neutral Si–N hydrolysis of SiF3-N(SiH3)2 (Si3N4 cluster model) in water, etchant at 1 mol/L, no additional explicit waters, associative path; DLPNO-CCSD(T)/CBS//B3LYP-D4 plus ωB97M-V/SMD solvation (remark: this method missed its lab check; the change with temperature is unreliable; ωB97M-V's Si-N barriers are far below those from measured etch rates); log10 of the Eyring rate per bond in s⁻¹ (80 °C, in pure water) -6.4; log10 of the Eyring rate per bond in s⁻¹ (160 °C, in pure water) -3.8
reaction in water of the H2F3⁻ anion with the silicon nitride model compound Si(NHSiH3)(NH2)2-NH2 to break the Si–N bond, 3 additional explicit water molecules, 1 M etchant, associative mechanism; LC-ωPBE-D3(BJ)/SMD//B3LYP-D4 (remark: this method missed its lab check; the change with temperature is unreliable; ωB97M-V's Si-N barriers are far below those from measured etch rates); log10 of the Eyring rate per bond in s⁻¹ (80 °C, 1 mol/L of etchant) 8.9
HF/H3PO4 etching of the Si–O bond of Si(OH)2–O in the cyclic cluster Si(OH)2O(SiH2O) modelling strained SiO2, in aqueous solution, associative reaction path, 1 M etchant as a preformed complex, 3 added explicit waters; ωB97M-V/C-PCM//B3LYP-D4 (remark: this method missed its lab check; the change with temperature is unreliable); log10 of the Eyring rate per bond in s⁻¹ (80 °C, 1 mol/L of preassociated etchant) 7.9; log10 of the Eyring rate per bond in s⁻¹ (160 °C, 1 mol/L of preassociated etchant) 7.0
wet-etch step in which aqueous HF2⁻ breaks the W-O bond of the WO3 cluster model WO2(OH)-OWO2OH, 1 supplementary explicit water, [etchant] 1 mol/L, the new group coordinating to the metal as the first step; LC-ωPBE-D3(BJ)/SMD//B3LYP-D4 (remark: this method missed its lab check; the change with temperature is unreliable; the metal has fewer neighbors than in many solids, so may react far more easily than its film; the metal may hold too few waters; with so few waters the barrier may be far off; ωB97M-V's barriers on metals are below measured ones; forms with a further bridge, which can be much lower, were left out); log10 of the Eyring rate per bond in s⁻¹ (80 °C, 1 mol/L of etchant) 7.7
hydrolysis of the Al–N bond in the AlN cluster model Al(OH)2(H2O)-NH2 by H2O in aqueous solution, neat H₂O, hydrolytic route, 3 added explicit H₂O; LC-ωPBE-D3(BJ)/SMD//B3LYP-D4 (remark: this method missed its lab check; the change with temperature is unreliable; the metal has fewer neighbors than in many solids, so may react far more easily than its film; the metal may hold too few waters; ωB97M-V's barriers on metals are below measured ones); log10 of the Eyring rate per bond in s⁻¹ (80 °C, in pure water) 5.9; log10 of the Eyring rate per bond in s⁻¹ (160 °C, in pure water) 5.7
neutral hydrolysis of the Si–C bond of the SiC or SiCO model cluster SiF3-CH2Si(OH)3 in water, extra explicit H2O: 3, medium: pure water, mechanism: associative; PBE0-D3(BJ)/SMD//B3LYP-D4 (remark: this method missed its lab check; the change with temperature is unreliable); log10 of the Eyring rate per bond in s⁻¹ (80 °C, in pure water) -11.1; log10 of the Eyring rate per bond in s⁻¹ (160 °C, in pure water) -8.3
HO2⁻ cleavage of the Si–N bond in Si(NH2)2(OH)–N(SiH3)2 (Si3N4 cluster model) in aqueous solution, without O–O bond scission, 3 additional explicit water molecules, 1 M etchant, associative mechanism; r²SCAN-D4/SMD//B3LYP-D4 (remark: this method missed its lab check; the change with temperature is unreliable; ωB97M-V's Si-N barriers are far below those from measured etch rates); log10 of the Eyring rate per bond in s⁻¹ (80 °C, 1 mol/L of etchant) 4.6
the aqueous cleavage of the Hf-O bond of Hf(OSiH3)2(OH)-OSiH3 (a cluster model of a silicate of Hf) by OH⁻, 3 further explicit waters, etchant at 1 mol/L, hydrolysis; LC-ωPBE-D3(BJ)/SMD//B3LYP-D4 (remark: this method missed its lab check; the change with temperature is unreliable; the metal has fewer neighbors than in many solids, so may react far more easily than its film; the metal may hold too few waters; ωB97M-V's barriers on metals are below measured ones; forms with a further bridge, which can be much lower, were left out); log10 of the Eyring rate per bond in s⁻¹ (80 °C, 1 mol/L of etchant) 4.4